DFT results

GGA-PBE predicts that a PbCl2-type SrF2(010) slab (7.5 Å film) has a calculated band gap of 6.10 eV. GGA-PBEsol predicts that a MgZnO2(11-20) slab [P3m1] (8.2 Å film) (remark: doubtful: it includes the strain energy of another functional's geometry) has a surface energy of 1.38 J/m2.